DFT results

PBEsol on HSE06 geometries run on c-indium oxide, osmium substituting for indium (Os(In)), charge +1, spin 1, on the In site with 6 O at a mean 2.18 Å, about Ci symmetry, nucleus: In with 6 O at 2.12 to 2.22 Å, 3.83 Å from the atom with the most spin, mean of 4 alike (remark: rough, as it's sensitive to the k-mesh; the isotropic part lacks core polarization) finished: isotropic hyperfine coupling constant a_iso for ¹¹⁵In = 31.3 MHz, anisotropic ¹¹⁵In hyperfine interaction constant b (A∥ = a + 2b) = 0.77 MHz